Computed values

Tl2OsBr4Cl2 (C2/m)
functional: r2SCAN+rVV10
antiferromagnetic ordering temperature: 62 K
mean-field transition temperature TMF: 83 K
ΘCW: -104 K
bandwidth of the spin-wave dispersion: 24 meV
maximum magnon velocity: 17 km/s
magnon velocity (minimum): 12 km/s

C28H38Cl2Cu2N2P2PtS2 (P-1)
functional: r2SCAN+rVV10
modulus of rigidity: 5.1 GPa
modulus of elasticity: 13.2 GPa
Poisson ratio: 0.30
density ρ: 1.87 g/cm3
K: 10.4 GPa
universal anisotropy index A^U: 2.3

HfNiSi3 (Cmmm)
functional: DFT (r2SCAN)
imaginary dielectric function ε2 (interband only) at 0.5 eV: 56
imaginary dielectric function ε2 (interband only) at 0.75 eV: 36
imaginary dielectric function ε2 (interband only) at 1 eV: 41
imaginary dielectric function ε2 (interband only) at 1.25 eV: 35
imaginary dielectric function ε2 (interband only) at 1.5 eV: 26
imaginary dielectric function ε2 (interband only) at 2 eV: 21

C6H3N5 (P21/c)
functional: hybrid DFT (HSE06)
calculated Eg (direct): 3.89 eV
calculated band gap with SOC: 3.83 eV

LaAuS2 (P21/m)
functional: r2SCAN+rVV10 shifted to the HSE06 gap
static index of refraction (electronic only): 2.52
electronic contribution to the dielectric constant: 6.34
real refractive index (589 nm): 2.76
birefringence Δn at long wavelengths: 0.302
Δn(589 nm): 0.451
energy at which direct absorption first reaches 1 per micrometre: 2.43 eV

Ba2Rh3InSn4 (P-4m2)
functional: DFT (r2SCAN)
abs(CQ) for In: 114 MHz
maximum indium nuclear quadrupole resonance (NQR) frequency: 18.9 MHz

KCuMgS2 (P2/c)
functional: r2SCAN with spin–orbit coupling
VB spin splitting: 0.00 meV
valence-band spin-splitting coefficient α: 0.00 eV Å
spin splitting of the conduction band: 0.00 meV
spin-splitting parameter α of the conduction band: 0.00 eV Å

SrScO(BO3) (Pnma)
functional: hybrid DFT (HSE06)
calculated Eg (direct): 5.94 eV
calculated band gap with SOC: 5.94 eV

Ba2NiCoN2 (Pmmm)
functional: DFT (r2SCAN)
unscreened plasma frequency: 2.77 eV
rms electron group velocity at EF: 4.60 ×10⁵ m/s
ρλ: 30.0 ×10⁻¹⁶ Ω m²
plasma frequency along the direction where it is lowest: 1.32 eV
ħω_p (max): 4.41 eV
resistivity × MFP along the best axis: 11.9 ×10⁻¹⁶ Ω m²

C16H16N2O (P21)
functional: r2SCAN+rVV10
n(N 2p) per atom summed over filled states: 3.8
DOS-weighted average of E − E_VBM over occupied N 2p states: -4.21 eV

LiCa2ScSe4 (P2/m)
functional: r2SCAN shifted to the HSE06 gap
static index of refraction (electronic only): 2.46
electronic contribution to the dielectric constant: 6.04
real refractive index (589 nm): 2.67
birefringence Δn at long wavelengths: 0.115
Δn(589 nm): 0.177
energy at which direct absorption first reaches 1 per micrometre: 3.06 eV

La8In (C2/m)
functional: DFT (r2SCAN)
ħω_p (intraband, unscreened): 2.84 eV
lowest of the three principal unscreened plasma energies: 2.63 eV
lowest-energy plasmon: 9.55 eV
−ε1/ε2 at 633 nm: 0.62
solar absorptance of an opaque sample: 29 %
visible light transmission (VLT) through a 10 nm film: 19 %